rutile TiO2 with 3 Ga for Ti and 3 Ta for Ti in 8 formula units, one quasi-random cell, stress-free, space group Imm2, the ideal rutile cell's axes a ≤ b; PBEsol on r2SCAN+rVV10 geometries (remark: not checked against measurements); site-averaged aa component of the Ga Born effective charge tensor: 3.68 e; mean Ga BEC along b: 3.68 e; mean Z*_cc(Ga): 4.17 e; site-averaged aa component of the Ti Born effective charge tensor: 5.68 e; mean Ti BEC along b: 5.68 e; mean Z*_cc(Ti): 5.96 e
bond-breaking step that turns adsorbed CH3C(O)CC(CH3)O into adsorbed CH3CCC(CH3)O plus oxygen adatom on Al/Rh-terminated RhAl(110); rev-vdW-DF2 (remark: not checked against measurements); ΔE_r (each adsorbed species calculated separately): -0.23 eV
low quartz (silicon(IV) oxide), H-Ge pair (H_i–Ge_Si), charge +1, C1 symmetry, local vibrational mode: the highest of 2, mainly a stretch of O-H; r²SCAN; fraction of the mode's kinetic energy localized on the defect's H atom: 0.94; squared amplitude of the normalised mass-weighted eigenvector on one O atom at a distance of 0.99 Å from the defect H: 0.06; angle between the c axis and the displacement of the defect H atom: 83 degrees
m-phase HfO2(010) film between TiN(001) contacts with 3.7 added oxygen atoms per square nanometer, Ti atom (bonded to 2 O at 1.91 to 2.51 Å and 5 N at 2.11 to 2.40 Å; bonded to the added O; 0.3 Å outside the electrode's outer plane) at interstitial O (2.0 Å into the monoclinic HfO2(010) from the electrode's outer plane) in a stack; r²SCAN (remark: one small model of the interface; includes a wider rearrangement of the stack); Ti Bader charge (ground state): 2.05 e
gaseous MoSF4, name: tetrafluorosulfidomolybdenum; ωB97M-V//ωB97X-D3(BJ); S 3p contribution to the orbital from which the electron is removed in vertical ionisation: 66 %; F 2p contribution to the orbital from which the electron is removed in vertical ionisation: 16 %; Mo 4d contribution to the orbital from which the electron is removed in vertical ionisation: 15 %; RMS radius of the orbital vacated by vertical ionization: 1.6 Å
intermediate in the gas-phase ligand metathesis Rh(CH2CHCH2)3 + AlH3 → RhH(CH2CHCH2)2 + AlH2(CH2CHCH2), singlet, with both the old and the new bonds; ωB97X-D3(BJ); r_Rh–C (bond cleaved in the reaction): 2.34 Å; MBO(Rh–C) for the bond broken during the reaction: 0.72; r_Al–H (bond cleaved in the reaction): 1.75 Å; MBO(Al–H) for the bond broken during the reaction: 0.40; Rh–H separation for the bond created by the reaction: 1.65 Å; MBO of the Rh–H bond that forms in the reaction: 0.52
gas-phase dissociative ionization e⁻ + SiF3(NEtMe) → SiF2(NEtMe) + F⁺ + 2 e⁻; CCSD(T)//ωB97X-D3(BJ) (remark: not checked against measurements); E_th (thermochemical, 0 K): 24.38 eV
hydroxylated monoclinic ZrO2(-111) with 4.5 bridging OH nm⁻², reaction Zr(NMe2)4 → Zr(NMe2)3* + NMe2* (Zr(NMe2)4 = tetrakis(dimethylamido)zirconium) at a full inhibitor layer of acetic acid (bound by AcOH + OH* → C2H3O2* + H2O; 4.5 per nm²), less one molecule per cell,, 1.33 nm² cell, gas at 10 Pa; transition-state theory on ωB97M-V//r2SCAN+rVV10 (remark: not checked against measurements; from a constrained structure, not a true saddle; in the adsorbed product the ligand only bridges to the surface; the product can fall back, so it assumes a further step that takes 1 s; with estimated vibrations); log10 of the net rate per site in s⁻¹ at 150 °C, ignoring competing reactions: -14.6; log10 of the net rate per site in s⁻¹ at 250 °C, ignoring competing reactions: -15.9; log10 of the net rate per site in s⁻¹ at 350 °C, ignoring competing reactions: -16.8
bare TiN(100), C atom (bonded to 3 H and N; one of 8 alike) of intact adsorbed Zr(NMe2)4, coverage 0.86 per nm²; RPBE ΔSCF on r2SCAN+rVV10 geometries (remark: its lab check passed, but had no case like this; the hole is probably overscreened in this small cell); C 1s core-level binding energy (CLBE, Fermi-level reference, aligned to one measured peak): 286.54 eV
TaN(10-11) surface reaction Ta(NH2)Br2* → Ta(NH2)Br* + Br* (ε phase, N-terminated slab); r2SCAN+rVV10//rev-vdW-DF2 (remark: this method puts whole depositions too far uphill); ΔE_r (each adsorbed species calculated separately): -0.61 eV
a-InGaZnO4 obtained at a quenching rate of 270 K ps⁻¹, O vacancy holding one H (charge 0; as H on metal; the missing O was bonded to 2 In, 1 Ga and 1 Zn; nearest metals Ga at 1.8 Å, Zn at 1.8 Å, In at 2.3 Å, In at 3.5 Å and In at 3.6 Å); HSE06 (remark: not checked against measurements; a learned potential made the glass); energy relative to the average of the two neighboring charge states (positive if this form is never stable): 1.35 eV
amorphous gallium zinc oxide with an atomic Ga:Zn ratio of 5:1, Ga atom (with a share of the trapped electrons; neighbours O at 1.83, 1.93 and 1.94 Å; nearest metal Ga at 2.58 Å; 1.51 Å from the defect) at an O vacancy (charge 0; the missing O was bonded to 3 Ga; nearest metals Ga at 1.4 Å, Ga at 1.5 Å, Ga at 2.1 Å, Ga at 3.2 Å and Ga at 3.3 Å); r²SCAN (remark: such values missed their lab check; a learned potential made the glass); ⁷¹Ga C_Q: -22.1 MHz; quadrupolar asymmetry: 0.49